Computed values

Q: What does HSE06 give for an O-vacancy defect near the SiO2/Si0.25Ge0.75(001) interface, Si0.25Ge0.75 strain-free (d = 1.6 Å from interface 2 into a-SiO2, local coordination 2 × Si) (remark: one site in one model; shallow levels aren't counted)?
A: The stable charge across the gap of Si0.25Ge0.75 is 0.00 e.

Q: What does rev-vdW-DF2 give for CO2 adsorbed on CO-precovered Rh(211) with 5.6 CO per nm² (lateral cell area: 1.07 nm²) (remark: this method missed its lab check on clean surfaces; it binds differently on the clean surface)?
A: The change in adsorption energy from the clean surface (positive if weaker) is 0.37 eV.

Q: What does r2SCAN give for an In atom (bonded to 5 O and 2 H; to 6 O without the defect; 1.94 Å from the defect) at an O vacancy holding two H (charge 0; as two H on metals; the missing O was bonded to 3 In and 1 Zn; nearest metals In at 2.1 Å, In at 2.1 Å, Zn at 2.3 Å, In at 2.5 Å and Zn at 2.9 Å) in amorphous 3:1:1 indium-gallium-zinc oxide (remark: not checked against measurements; a learned potential made the glass; with the core hole its sign may differ)?
A: The initial-state In 1s binding-energy shift (relative to its element's mean in the defect-free film) is 0.35 eV and the initial-state In 1s binding-energy shift (relative to the same atom without the defect) is 0.30 eV.

Task: estimate the transition-state theory on rev-vdW-DF2//r2SCAN+rVV10 result for the reaction N2H4(g) + CH3* → N2H3* + CH4(g) (exchange with a surface group; the molecule's H atom bonds to the surface group's C atom, and the rest of the molecule stays on the surface) at a surface Ga atom on otherwise clean GaN(10-10) surface (neighbouring N capped by H, 1.32 nm² simulation cell) (remark: not checked against measurements).
Answer: log10 of the rate of crossing the barrier in s⁻¹ (from the gas at 1 Torr, per free site, 700 °C) 1.7, log10 of the rate of crossing the barrier in s⁻¹ (from the gas at 1 Torr, per free site, 900 °C) 1.7, log10 of the rate of crossing the barrier in s⁻¹ (from the gas at 1 Torr, per free site, 1100 °C) 1.8, log10 of the rate constant of crossing the barrier in s⁻¹ (from the adsorbed state, 700 °C) 3.8, log10 of the rate constant of crossing the barrier in s⁻¹ (from the adsorbed state, 900 °C) 5.5 and log10 of the rate constant of crossing the barrier in s⁻¹ (from the adsorbed state, 1100 °C) 6.7

Task: estimate the PBE0-D3(BJ)//ωB97X-D3(BJ) result for the oxidative addition Ru(CH2CHCH2)2(g) + H2O(g) → RuH(CH2CHCH2)2(OH)(g) (remark: the same calculation in ωB97M-V missed its lab check on transition metals' reaction enthalpies).
Answer: reaction enthalpy at 298 K -33.3 kJ/mol

Q: What does RPBE//rev-vdW-DF2 give for CH3F* dissociating to CH3* + F* on Al/Cu-terminated θ-CuAl2(101) (remark: not checked against measurements)?
A: The reaction energy (each species adsorbed separately) is -2.04 eV.

Task: estimate the PBEsol on HSE06 geometries result for interstitial O (charge -2; 3.6 Å into the amorphous InGaZnO4 from the interface; nearest its centre are O at 0.0 Å, Zn at 2.1 Å and In at 2.1 Å) in a stack of amorphous SiO2 on amorphous InGaZnO4 (remark: atoms' shifts narrowly missed their lab check; one small model of the interface; includes a wider rearrangement of the stack).
Answer: initial-state O 1s binding-energy shift caused by the defect (one atom 3.3 Å from the defect's centre) -0.33 eV, initial-state Zn 2p binding-energy shift caused by the defect (one atom 3.4 Å from the defect's centre) -0.47 eV and initial-state Zn 2p binding-energy shift caused by the defect (one atom 3.5 Å from the defect's centre) -0.45 eV

Task: estimate the HSE06 result for the vacancy-Al pair (Va_{O}–Al_{Ga}) in beta-Ga2O3 (Ga site: 6-fold O coordination, mean distance 2.00 Å, O site: 4-fold Ga coordination, mean distance 2.01 Å, net moment 0 μB (q = +2) and 1 μB (q = +1), metastable geometry for q = +1) (remark: one charge is never the lowest (negative U); it has rearranged away from the named sites; the pair isn't bound at some charges; from an extrapolated curve; such values missed their lab check).
Answer: relaxation energy (charge +1, from the geometry of charge +2) 0.89 eV and Huang Rhys factor (charge +1, from the geometry of charge +2) 31

Q: What does HSE06 ΔSCF on r2SCAN geometries give for a Zn atom (neighbours O at 1.79, 1.84 and 1.98 Å; nearest metal Zn at 2.79 Å; 2.36 Å from the defect) at an O vacancy (charge +2; the missing O was bonded to 4 Zn; nearest metals Zn at 2.4 Å, Zn at 2.5 Å, Zn at 2.7 Å, Zn at 2.8 Å and Zn at 3.2 Å) in amorphous gallium-zinc oxide (1:2 Ga:Zn) (remark: not checked against measurements; a learned potential made the glass; without the cell's charged background, about 0.2 eV higher per unit of positive charge)?
A: The core-level Zn 2p binding-energy shift (relative to its element's mean in the defect-free film) is 0.95 eV.

Q: What does RPBE//rev-vdW-DF2 give for the dissociation of adsorbed HCOOH into adsorbed HCO and adsorbed OH on Ir(111) bearing 1.9 acetylacetonate ligands per nm² (1.61 nm² cell, acac: acetylacetonate) (remark: not checked against measurements)?
A: The reaction energy (each species adsorbed separately) is 0.16 eV.

Task: estimate the optB88-vdW//rev-vdW-DF2 result for CH2CCHCC* → CHCCHCC* + H* on the Al-terminated NiAl(100) surface (remark: the same calculation in rev-vdW-DF2 missed its lab check).
Answer: activation barrier from the adsorbed reactant 0.80 eV

Q: What does r2SCAN give for an In atom (bonded to 6 O; 3.08 Å from the defect) at an O vacancy (charge +2; the missing O was bonded to 1 Ga and 3 Zn; nearest metals Zn at 2.4 Å, Zn at 2.5 Å, Zn at 2.6 Å, Ga at 2.7 Å and In at 3.1 Å) in amorphous 3:2:1 indium-gallium-zinc oxide (remark: not checked against measurements; a learned potential made the glass; without the cell's charged background, about 0.2 eV higher per unit of positive charge; with the core hole its sign may differ)?
A: The initial-state In 1s binding-energy shift (relative to its element's mean in the defect-free film) is 0.13 eV and the initial-state In 1s binding-energy shift (relative to the same atom without the defect) is 0.11 eV.

Q: What does LAK on r2SCAN geometries give for an O atom (neighbours Ga at 1.89 Å (which has 5 O), Zn at 1.90 Å (4 O), Zn at 1.94 Å (4 O); 3.25 Å from the defect) at an O vacancy holding two H (charge 0; as two H on metals; the missing O was bonded to 1 Ga and 3 Zn; nearest metals Zn at 1.6 Å, Ga at 2.0 Å, Zn at 2.2 Å, Zn at 2.3 Å and Ga at 3.3 Å) in amorphous Ga-Zn oxide (Ga:Zn = 1:5) (remark: such values missed their lab check; a learned potential made the glass)?
A: The quadrupole coupling C_Q of ¹⁷O is 3.75 MHz and the field-gradient asymmetry η is 0.35.

Task: estimate the HSE06 result for substitutional W on the Si site (W_{Si}) in 3C-SiC [F-43m] (3C polytype, charge 0, spin 1, about Td symmetry, nucleus: Si with 4 C at 1.89 Å, 4.36 Å from the atom with the most spin, mean of 6 alike) (remark: the isotropic part lacks core polarization).
Answer: principal ²⁹Si hyperfine value (smallest in size) -0.89 MHz, principal ²⁹Si hyperfine value (middle in size) -0.89 MHz and principal ²⁹Si hyperfine value (largest in size) -1.42 MHz

Task: estimate the RPBE//rev-vdW-DF2 result for the reaction SiCl* → Cl* + Si* on Ru/Si-terminated CsCl-type RuSi(110) precovered with 14.4 Si per nm² (lateral cell area: 0.97 nm²) (remark: not checked against measurements; the surface itself rearranges; an adsorbed state may be short-lived).
Answer: reaction energy (each species adsorbed separately) -0.01 eV

Task: estimate the LC-ωPBE-D3(BJ)/SMD//B3LYP-D4 result for the wet-etch step in which liquid water breaks the Si-H bond of the silicon model cluster Si(SiH3)3-H (neat H₂O, direct path not via an adduct, 2 added explicit H₂O) (remark: this method missed its lab check).
Answer: Gibbs energy barrier at 25 °C (largest rise from the reactants or any minimum reached first) 163.0 kJ/mol and log10 of the Eyring rate per bond in s⁻¹ (25 °C, in pure water) -15.8